Crystal & Symmetry & Method & Colour CIELAB (L*) & Colour CIELAB (a*) & Colour CIELAB (b*) & Colour CIELAB (C*) \\
\hline
RbYAuTe3 & Cmcm & r2SCAN+rVV10 & 52 & -2 & -13 & 13 \\
Cu2ZrTe2Se & C2/m & r²SCAN & 68 & -2 & -1 & 2 \\
Sc2Cu6Al & P-3m1 & r²SCAN & 83 & 3 & 16 & 16 \\
YPd2P2 & P4/nmm & r²SCAN & 74 & -2 & -1 & 2 \\